Calculations on a dangling bond of O3≡Si• type near the SiO₂/Si₀.₇₅Ge₀.₂₅(001) interface (Si₀.₇₅Ge₀.₂₅ strained to Si) (3.6 Å into the amorphous SiO2 from interface 2, total charge 0, reaction: Si• + HCl → Si-Cl + H) with HISS (remark: one path at one site in one model; the released atom ends up bonded, not free; an end point may not be fully relaxed; not checked against measurements) yield an E_TS − E_IS of 0.44 eV, an energy of the transition state relative to the final state of 1.83 eV and an energy difference between final and initial states, E_f − E_i of -1.39 eV. Calculations on a regular Si-Si bond near the nitrogen-incorporated SiO₂/Si(001) interface (1.2 Å into the Si from interface 1, total charge 0, reaction: Si-Si + NH3 → Si-NH2 + H-Si) with HISS (remark: one path at one site in one model; not checked against measurements) yield an E_TS − E_IS of 2.34 eV, an energy of the transition state relative to the final state of 1.62 eV and an energy difference between final and initial states, E_f − E_i of 0.72 eV.